- a-Ge27Te17.5Se55.5: HSE (remark: a learned potential made the glass) calculated gap without tail states 1.94 eV
- amorphous Ge40Ga5S28.6Te26.4: r2SCAN+D3 (remark: a learned potential made the glass) calculated gap without tail states 1.27 eV
- a-Sb18Te44.3S37.7: r2SCAN+D3 (remark: a learned potential made the glass) calculated gap without tail states 1.05 eV
- a-Ge40Si17Se38.3S4.7: HSE (remark: a learned potential made the glass) calculated gap without tail states 1.75 eV